First-principles data

compound & symmetry & system & method & remark & result \\
\hline
amorphous InGaZnO4 (cooled at 3 K/ps) & - & Zn atom (bonded to 5 O; 2.39 Å from the defect) at interstitial H (charge +1; as a hydroxyl; nearest metals Zn at 2.4 Å, Zn at 2.5 Å, In at 2.7 Å, Ga at 2.7 Å and Zn at 2.8 Å) & LAK on r2SCAN geometries & such values missed their lab check; a learned potential made the glass; includes a lasting rearrangement of the glass & C_Q(⁶⁷Zn) -25.5 MHz \\
the gas-phase dissociative ionization e⁻ + HfCl3(OH) → HfCl3⁺ + OH + 2 e⁻ & - & - & CCSD(T)//ωB97X-D3(BJ) & not checked against measurements & thermodynamic threshold (T = 0 K) 13.60 eV \\
aqueous cleavage of the Si-F bond of Si(OSiH3)3-F (a cluster model of fluorinated SiO2) by NH3 & - & 3 further explicit waters, etchant at 1 mol/L, associative path & ωB97M-V/SMD//B3LYP-D4 & this method missed its lab check & electronic energy change on forming the reactant complex from the isolated reactants -33.5 kJ mol⁻¹; electronic energy of the first transition state (Si-N bond formation) relative to the separated reactants -13.7 kJ mol⁻¹; adduct-intermediate electronic energy measured from the reactants at infinite separation -53.2 kJ mol⁻¹; ΔE(TS2, Si–F cleavage) relative to separated reactants 6.3 kJ mol⁻¹; electronic energy of the post-reactive complex measured from the reactants at infinite separation -14.0 kJ mol⁻¹ \\
dissociation of adsorbed Ni(PF$_{3}$)$_{4}$ into adsorbed Ni(PF$_{3}$)$_{3}$ and PF$_{3}$ on mixed Al/Ni-terminated NiAl(110) precovered with 12.2 aluminum atoms per nm² & - & 1.64 nm² cell & harmonic transition-state theory on rev-vdW-DF2 & this method missed its lab check on clean surfaces' barriers; may be too fast, as any rise to the separated fragments isn't counted & base-10 logarithm of the forward reaction rate constant in s⁻¹ at 200 °C 2.4; base-10 logarithm of the forward reaction rate constant in s⁻¹ at 300 °C 4.2; base-10 logarithm of the forward reaction rate constant in s⁻¹ at 400 °C 5.5; log10 of the reaction probability per gas-surface collision at 300 °C -9.5 \\
HfF$_{4}$(100) with one added HfF$_{4}$ unit & - & reaction Hf(acac)* + 3 F* → HfF3(acac)(g) at the added Hf atom (originally bonded to 6 F), 1.52 nm² cell & RPBE//r2SCAN+rVV10 & not checked against measurements & desorption energy (E$_{des}$) of the etch product 0.44 eV \\
gas-phase dissociation NEtMe2 → CH2NMe2 + CH3 & - & parent molecule: ethyldimethylamine & ωB97M-V//ωB97X-D3(BJ) & not checked against measurements & bond dissociation energy D_0 3.40 eV \\
HfZrO4 & Pc & Si on Hf's site next to interstitial O, an ordered alloy, in its lowest form at each charge & HSE06 & not checked against measurements & formation enthalpy change ΔH$_{f}$ of the defect (q = -2, E$_{F}$ = E$_{VBM}$) at -1.5% hydrostatic volumetric strain 131 meV; formation enthalpy change ΔH$_{f}$ of the defect (q = -2, E$_{F}$ = E$_{VBM}$) at +1.5% hydrostatic volumetric strain -154 meV; formation energy at -2% (001) biaxial strain relative to the unstrained crystal, charge state -2, Fermi level at the valence band maximum -204 meV; formation energy at +2% (001) biaxial strain relative to the unstrained crystal, charge state -2, Fermi level at the valence band maximum -109 meV; ΔE^f (q = -2, E$_{F}$ = E$_{v}$, σ ∥ [100], ε = -1%) -26 meV; ΔE^f (q = -2, E$_{F}$ = E$_{v}$, σ ∥ [100], ε = +1%) -9 meV \\
amorphous Si$_{2}$N$_{2}$O with one added Li atom & - & charge +1, Fermi level at mid-gap, mean over cells' lowest sites & r²SCAN & not checked against measurements; a learned potential made the glass; the guest binds to a flaw of the glass in some cells & formation energy with μ_Li = E(bulk Li) -1.48 eV; E$_{sol}$ vs. isolated Li atom -3.06 eV \\
CH$_{2}$N* → CH$_{2}$* + N* on Mo(111) & - & - & rev-vdW-DF2 & this method missed its lab check & forward activation barrier from the adsorbed reactant 0.74 eV \\
bare (10$\bar{1}$0) face of AlN & - & surface Al atom (bonded to 3 N, and to Cl of the adsorbate; 0.1 Å below the adsorbate-free surface's top heavy atom) beside intact adsorbed SiMe3Cl, coverage 1.08 per nm² & r2SCAN ΔSCF on r2SCAN+rVV10 geometries & its lab check passed, but had no case like this; its calibration, in a metal, may not carry over; at best metastable, as a reacted form is lower & BE(Al 2p3/2) relative to E$_{vac}$ of the surface prior to adsorption (single-line experimental calibration) 78.23 eV \\
amorphous La$_{2}$O$_{3}$ on an amorphous SiO$_{2}$ substrate & - & mean line of the regular Si atoms inside the amorphous SiO2 in a stack & PBEsol ΔSCF on HSE06 geometries & one small model of the interface & Si 2p core-level binding energy referenced to the a-La$_{2}$O$_{3}$ VBM (calibrated against one experimental line) 102.22 eV \\
AlMe2(OiPr) adsorbed on Ge(100)-(2×1), with one H on each dimer atom & - & coverage 0.78 per nm², reacted: its O on 1 Ge, its Al on 1 Ge, inserted into a surface bond, and in the surface 1 Ge-Ge bond opened & ωB97M-V//r2SCAN+rVV10 & not checked against measurements; counts from the monomer, though the vapour can be largely dimers; other products may be lower & reactive adsorption energy from the gas (negative if exothermic) -0.81 eV \\
organosilicate glass (SiCOH) with two methyl groups to three Si (modelled as Si27C18O45H54) & - & one HCl molecule, at one cell's bottleneck, centred 1.96 Å from the nearest atom of the undisturbed glass, closest contact H to O 1.91 Å & transition-state theory on r2SCAN+rVV10 & not checked against measurements; the glass is a bond-switching model; a lower path may be missing; uncertain by an order of magnitude or more; a real film may be far more permeable & decimal logarithm of the permeability P (mol m⁻¹ s⁻¹ Pa⁻¹) of that simulation cell in the dilute-gas limit at 200 °C -13.8; decimal logarithm of the permeability P (mol m⁻¹ s⁻¹ Pa⁻¹) of that simulation cell in the dilute-gas limit at 400 °C -14.1 \\
Al(C$_{2}$H$_{5}$)$_{2}$(CH$_{3}$O)* → Al(C$_{2}$H$_{5}$)(CH$_{3}$O)* + C$_{2}$H$_{5}$* on Al-terminated Al$_{3}$Ta(110) & - & - & rev-vdW-DF2 & this method missed its lab check; an earlier saddle may be higher; no saddle, and the path may rise further; the top lies below the separated reactants or products & energy barrier of the proposed pathway from the adsorbed reactant -0.04 eV; energy of the highest point on the proposed path relative to the gas-phase reactant -2.19 eV \\
TiO$_{2}$ (anatase, 8 f.u.) with Ti partially replaced by 2 Sc and 2 Sb & - & lowest arrangement found, stress-free, space group P2221 & r2SCAN+rVV10 & not checked against measurements & mean Sc–X distance (X = bonded atom) 2.081 Å; Sc effective coordination number 5.9; mean Ti–X distance (X = bonded atom) 1.951 Å; Ti effective coordination number 5.8; mean Sb–X distance (X = bonded atom) 1.977 Å; Sb effective coordination number 6 \\
Au1 Li1 Mg1 Sn1 & F$\bar{4}$3m & r2SCAN structure & r2SCAN + Boltzmann transport with a constant mean free path & this method missed its lab check; the lattice has imaginary phonons at 295 K in one or more functionals; the bands' parts of the mean Hall coefficient nearly cancel, so unequal scattering could change even its sign & Hall carrier concentration n$_{H}$ at 295 K (from the magnitude of the mean R$_{H}$) 2.98 ×10²² cm⁻³; Hall mobility μ$_{H}$ at 295 K per nanometer of mean free path 0.667 cm² V⁻¹ s⁻¹ \\